{"formula": "dimerized silicon (100)-(2×1) with one Si–H bond per dimer atom", "case": "reaction Si-H* + GaEt3 → Si-GaEt2* + C2H6 (ligand exchange on a hydrogen-ended surface), lateral cell size 1.18 nm²", "xc": "r²SCAN+rVV10", "remark": "not checked against measurements", "reactant E_ad (negative for exothermic adsorption) [eV]": -0.65, "ΔE_rxn (separated reactants → separated products) [eV]": -1.08, "ΔE_rxn from separated reactants to products still adsorbed on the surface [eV]": -1.34, "energy of desorption of the volatile reaction product [eV]": 0.26}
{"formula": "HfOF2 in the amorphous phase", "case": "reaction Hf(CH3)* + F* + Al(CH3)3(g) → Hf(CH3)2* + AlF(CH3)2(g) at a top Hf atom (originally bonded to 6 F), A = 1.39 nm² per surface cell", "xc": "r²SCAN+rVV10", "remark": "not checked against measurements; one site of one small amorphous model", "reaction energy of the ligand uptake step [eV]": 0.39}
{"formula": "the reaction C2H5* → CH3CH* + H* on Si-terminated hexagonal MoSi2(10-11)", "xc": "r²SCAN+rVV10//rev-vdW-DF2", "remark": "the same calculation in rev-vdW-DF2 missed its lab check", "activation energy from the adsorbed reactant [eV]": 0.84}
{"formula": "amorphous Al2O3 bearing 7.2 fluorine atoms per square nanometer", "case": "Cl atom (bonded to Zr, and to Al of the surface) of intact adsorbed ZrCl4, coverage 0.90 × 10¹⁴ cm⁻²", "xc": "HSE06 ΔSCF on r²SCAN+rVV10 geometries", "remark": "its lab check passed, but had no case like this; one small patch, and a learned potential made the glass; the surface is metastable, as it has a lower form; a bond of the surface opens", "Cl 2p3/2 BE (vs. E_vac of the adsorbate-free surface, one-point calibration to experiment) [eV]": 205.62}
{"formula": "the gas-phase ion-pair formation e⁻ + ZnS → Zn⁺ + S⁻ + e⁻", "xc": "CCSD(T)//ωB97X-D3(BJ)", "remark": "not checked against measurements", "thermochemical onset at 0 K [eV]": 8.77}
{"formula": "a-SiO2 (4.1 OH/nm²)", "case": "reaction O-H* + Hf(NMe2)4 → O-Hf(NMe2)3* + HNMe2 (Hf(NMe2)4 = tetrakis(dimethylamido)hafnium) at a full inhibitor layer of methanesulfonic acid (bound by MeSO3H + OH* → CH3SO3* + H2O; 3.4 per nm²), in-plane cell area 1.45 nm², pressure of the gas 10 Pa", "xc": "transition-state theory on rev-vdW-DF2//r²SCAN+rVV10", "remark": "not checked against measurements; from a constrained structure, not a true saddle; one patch of a glass that a learned potential made; the slab has a lower form; with estimated vibrations", "log10 of the rate constant from the adsorbed state in s⁻¹ at 250 °C": -4.5}
{"formula": "stack of α-In2Se3 (fourfold side down), α-In2Se3 (fourfold side up) and α-In2Se3 (fourfold side down) (bottom to top) in AbBcA BcAaB AbBcA stacking", "case": "stacking written from the bottom layer up, anion sites capitalized", "xc": "optB86b-vdW", "remark": "not checked against measurements", "VBM energy with the top-side vacuum level set to zero [eV]": -6.374, "conduction band edge with respect to the vacuum level above the slab [eV]": -6.000}
{"formula": "amorphous InGaZnO4 of low density (5.53 g/cm³)", "case": "Zn atom (bonded to 4 O; 3.15 Å from the defect) at an O vacancy (charge 0; the missing O was bonded to 1 In, 1 Ga and 1 Zn; nearest metals Ga at 1.6 Å, In at 1.8 Å, Zn at 1.9 Å, Zn at 3.1 Å and Zn at 3.1 Å)", "xc": "LAK on r²SCAN geometries", "remark": "such values missed their lab check; a learned potential made the glass; includes a lasting rearrangement of the glass", "electric quadrupole interaction constant C_Q(⁶⁷Zn) [MHz]": 23.8}
{"formula": "the reaction Ru(acac)2(CO)2* → Ru(CH3C(O)CHC(CH2)O)(acac)(CO)2* + H* on Ru(0001) precovered with 13.2 Al per nm²", "case": "1.59 nm² cell, acac: acetylacetonate", "xc": "r²SCAN+rVV10//rev-vdW-DF2", "remark": "the same calculation in rev-vdW-DF2 missed its lab check on clean surfaces' barriers; the surface itself rearranges; the search may have missed a lower arrangement of the layer; it binds differently on the clean surface", "ΔE_TS relative to the clean surface (gas-phase reference for both) [eV]": 1.06}
{"formula": "single Pd atom on freestanding pristine monolayer 1H-MoS2", "xc": "RPBE on r²SCAN+rVV10 geometries", "remark": "the same calculation in r2SCAN+rVV10 missed its lab check; the top is a crossing of two electronic states", "E_TS (through-sheet penetration, free atom = 0) [eV]": 4.46}
{"formula": "tetragonal PbTiO3", "sg": "P4mm", "case": "In on Pb's site, with the pure elements as reservoirs", "xc": "HSE06 hybrid DFT", "remark": "not checked against measurements", "formation energy ΔE_f with the Fermi level at the center of the bandgap [eV]": 0.35, "equilibrium charge state for a mid-gap Fermi level [e]": 1, "formation energy at the VBM for charge state +1 [eV]": -1.23, "formation energy at the VBM for charge state -1 [eV]": 2.87}
{"formula": "clean NiAl(110) slab", "case": "surface Al atom (bonded to 6 Ni and 4 Al, and to O of the adsorbate; 0.1 Å above the adsorbate-free surface's top heavy atom; one of 2 alike) beside reacted CO2 (split into O (on Al and Ni) and CO (on Ni)), coverage 1.08 × 10¹⁴ cm⁻²", "xc": "RPBE ΔSCF on r²SCAN+rVV10 geometries", "remark": "its lab check passed, but had no case like this; other products may be lower", "ΔE_B(Al 2p3/2) relative to the substrate line [eV]": 0.39}